DFT results

At the r2SCAN+rVV10 level, the (10-12) facet of ZrPt3 (P6_3/mmc, No. 194) shows an E_surf of 2.51 J m⁻².